{"compound": "MgPt₅Ge", "space_group": "P4/mmm", "method": "DFT (r2SCAN)", "G [GPa]": 78.6, "Young's modulus [GPa]": 209, "Poisson's ratio": 0.33, "crystallographic density Dx [g cm⁻³]": 16.1, "modulus of hydrostatic compression [GPa]": 201, "elastic anisotropy index Aᵁ": 0.37}
{"compound": "La2Rh5As2", "space_group": "P4/mmm", "method": "DFT (r2SCAN)", "G [GPa]": 52.1, "Young's modulus [GPa]": 137, "Poisson's ratio": 0.31, "crystallographic density Dx [g cm⁻³]": 9.47, "modulus of hydrostatic compression [GPa]": 123, "elastic anisotropy index Aᵁ": 0.21}
{"compound": "LaRh₂Ge₂", "space_group": "I4/mmm", "method": "DFT (r2SCAN)", "G [GPa]": 69.2, "Young's modulus [GPa]": 175, "Poisson's ratio": 0.27, "crystallographic density Dx [g cm⁻³]": 8.71, "modulus of hydrostatic compression [GPa]": 123, "elastic anisotropy index Aᵁ": 0.47}
{"compound": "GdNi₂B₂C", "space_group": "I4/mmm", "method": "DFT (r2SCAN)", "G [GPa]": 79.6, "Young's modulus [GPa]": 210, "Poisson's ratio": 0.32, "crystallographic density Dx [g cm⁻³]": 7.84, "modulus of hydrostatic compression [GPa]": 190, "elastic anisotropy index Aᵁ": 0.42}
{"compound": "Ca₂Ni₃SnGe", "space_group": "Pmma", "method": "DFT (r2SCAN)", "G [GPa]": 38.8, "Young's modulus [GPa]": 99.7, "Poisson's ratio": 0.28, "crystallographic density Dx [g cm⁻³]": 5.55, "modulus of hydrostatic compression [GPa]": 76.5, "elastic anisotropy index Aᵁ": 0.90}
{"compound": "Hf6MnSn2", "space_group": "P-62m", "method": "DFT (r2SCAN)", "G [GPa]": 48.8, "Young's modulus [GPa]": 128, "Poisson's ratio": 0.31, "crystallographic density Dx [g cm⁻³]": 11.9, "modulus of hydrostatic compression [GPa]": 105, "elastic anisotropy index Aᵁ": 3.4}
{"compound": "KAuCl₄", "space_group": "P2₁/c", "method": "r²SCAN+rVV10", "G [GPa]": 6.5, "Young's modulus [GPa]": 17.2, "Poisson's ratio": 0.32, "crystallographic density Dx [g cm⁻³]": 3.88, "modulus of hydrostatic compression [GPa]": 15.9, "elastic anisotropy index Aᵁ": 0.84, "experiment": "density = 3.75 g/cm³ (monoclinic)"}
{"compound": "Ca₂PF", "space_group": "Pmmn", "method": "DFT (r2SCAN)", "G [GPa]": 34.8, "Young's modulus [GPa]": 87.4, "Poisson's ratio": 0.26, "crystallographic density Dx [g cm⁻³]": 2.55, "modulus of hydrostatic compression [GPa]": 59.3, "elastic anisotropy index Aᵁ": 0.27}
{"compound": "La5AsP4", "space_group": "Immm", "method": "r²SCAN+rVV10", "G [GPa]": 47.8, "Young's modulus [GPa]": 119, "Poisson's ratio": 0.24, "crystallographic density Dx [g cm⁻³]": 5.29, "modulus of hydrostatic compression [GPa]": 76.7, "elastic anisotropy index Aᵁ": 0.65}
{"compound": "Ti₄P₃", "space_group": "I-43d", "method": "DFT (r2SCAN)", "G [GPa]": 82.5, "Young's modulus [GPa]": 211, "Poisson's ratio": 0.28, "crystallographic density Dx [g cm⁻³]": 4.64, "modulus of hydrostatic compression [GPa]": 158, "elastic anisotropy index Aᵁ": 0.56, "experiment": "density = 4.615 g/cm³ (X-ray)"}
{"compound": "Mg₂ScWO₆", "space_group": "P1", "method": "r²SCAN+U", "G [GPa]": 86.7, "Young's modulus [GPa]": 223, "Poisson's ratio": 0.29, "crystallographic density Dx [g cm⁻³]": 5.67, "modulus of hydrostatic compression [GPa]": 173, "elastic anisotropy index Aᵁ": 0.05}
{"compound": "Y₈GeSi₃Te₄", "space_group": "R-3m", "method": "r²SCAN+rVV10", "G [GPa]": 42.8, "Young's modulus [GPa]": 105, "Poisson's ratio": 0.23, "crystallographic density Dx [g cm⁻³]": 5.24, "modulus of hydrostatic compression [GPa]": 65.5, "elastic anisotropy index Aᵁ": 0.74}